Computed values

transition-state theory on r²SCAN+rVV10 run on Si(100)-(2×1) passivated with one Cl per dimer atom (two per dimer), etch step (*Si)2(*SiCl)SiCl + HCl(g) → (*Si)(*SiCl)SiCl2 + *SiH (HCl breaking the Si-Si back bond), simulation cell with a 1.18 nm² cross-section parallel to the surface (remark: this method missed its lab check on barriers) finished: log10(rate/s⁻¹) per free site, from the gas at 1 Torr and 25 °C = -22.0, log10(rate/s⁻¹) per free site, from the gas at 1 Torr and 250 °C = -11.3, log10(rate/s⁻¹) per free site, from the gas at 1 Torr and 600 °C = -5.6, common logarithm of the elementary-step rate constant in s⁻¹ at 25 °C, referenced to the adsorbed state = -15.8, common logarithm of the elementary-step rate constant in s⁻¹ at 250 °C, referenced to the adsorbed state = -4.4
transition-state theory on HSE06-D3(BJ)//r²SCAN+rVV10 with a ωB97M-V cluster correction run on amorphous SiO2 with a surface OH concentration of 4.1 × 10¹⁴ cm⁻², etch step (*O)3SiF + MeOH(g) → (*O)2SiF(OCH3) + *OH (MeOH breaking the Si-O back bond), site: Si, initial bonds: F 1.58 Å, O 1.60 Å, O 1.61 Å, O 1.63 Å, bond broken: 1.63 Å, cell area: 1.45 nm² (remark: r2SCAN+rVV10 missed its lab check on barriers; one patch of a glass that a learned potential made; one site of one small amorphous model; the reference surface relaxed to a lower form; the surface is metastable, as it has a lower form) finished: log10(r/s⁻¹) for barrier crossing per vacant site from the gas at 1 Torr and 25 °C = -13.3, log10(r/s⁻¹) for barrier crossing per vacant site from the gas at 1 Torr and 250 °C = -7.1, log10(r/s⁻¹) for barrier crossing per vacant site from the gas at 1 Torr and 600 °C = -3.6, decadic logarithm of the barrier-crossing rate constant in s⁻¹ from the adsorbed state at 25 °C = -11.2, decadic logarithm of the barrier-crossing rate constant in s⁻¹ from the adsorbed state at 250 °C = -1.1, decadic logarithm of the barrier-crossing rate constant in s⁻¹ from the adsorbed state at 600 °C = 4.3
transition-state theory on HSE06-D3(BJ)//r²SCAN+rVV10 run on otherwise hydrogen-covered silicon (001)-(2×1) surface, reaction SbH3(g) → SbH2* + H* (dissociative adsorption) at the two atoms of one dimer (bare Ge and bare Ge), cell cross-section 2.36 nm² parallel to the surface (remark: r2SCAN+rVV10 missed its lab check on barriers) finished: log10(rate/s⁻¹) per free site from the gas at 1 Torr, 400 °C = 4.3, log10(rate/s⁻¹) per free site from the gas at 1 Torr, 600 °C = 3.8, log10(rate/s⁻¹) per free site from the gas at 1 Torr, 800 °C = 3.6, log10(rate/s⁻¹) per free site from the gas at 1 Torr, 1000 °C = 3.4, log k (base 10, s⁻¹) referenced to the adsorbed state, T = 400 °C = 7.8, log k (base 10, s⁻¹) referenced to the adsorbed state, T = 600 °C = 8.8
transition-state theory on rev-vdW-DF2//r²SCAN+rVV10 run on H-terminated Ge(001)-(2×1), reaction Si2H6(g) + H* → SiH3* + SiH4(g) (exchange with a surface group; the two bonds swap partners) at a surface Ge atom, cell cross-section 2.56 nm² parallel to the surface (remark: not checked against measurements) finished: log10(rate/s⁻¹) per free site from the gas at 1 Torr, 300 °C = -12.3, log10(rate/s⁻¹) per free site from the gas at 1 Torr, 400 °C = -10.0, log10(rate/s⁻¹) per free site from the gas at 1 Torr, 500 °C = -8.3, log k (base 10, s⁻¹) referenced to the adsorbed state, T = 300 °C = -4.2, log k (base 10, s⁻¹) referenced to the adsorbed state, T = 400 °C = -1.6, log k (base 10, s⁻¹) referenced to the adsorbed state, T = 500 °C = 0.3